Computed values

monoclinic ZrO2 (space group P21/c, monoclinic), C dopant on an O site, charge +3, spin 1/2, on the O site with 3 Zr at a mean 2.09 Å, about C1 symmetry, nucleus: Zr with 7 O at 2.09 to 2.23 Å, 2.92 Å from the atom with the most spin
functional: DD-PBE0 on HSE06 geometries
remark: the isotropic part is numerically unsure by about 3 MHz; the isotropic part lacks core polarization
a_iso(⁹¹Zr): -7.78 MHz